r2SCAN+rVV10 run on titanium-doped tetragonal-phase Hf0.5Zr0.5O2 (P42/nmc), doping level 6.25% of cation sites, εxx = εyy = 0% referred to the polar phase's (111) plane, this phase's own lowest-energy orientation, one SQS realization, Hf15Zr15Ti2O64 finished: effective coordination number of Ti = 4.5, mean bond length of Ti = 1.901 Å, effective coordination number of Hf = 6.3, mean bond length of Hf = 2.120 Å, effective coordination number of Zr = 6.7, mean bond length of Zr = 2.151 Å
PBEsol run on Mg-doped tetragonal (P42/nmc) ZrO2 with Mg on 6.25% of cation sites and compensating vacancies on 3.12% of O sites, εxx = εyy = 0% referred to the polar phase's (111) plane, this phase's own lowest-energy orientation, one SQS realization, Zr30Mg2O62 (remark: not checked against measurements) finished: mean optical permittivity = 5.38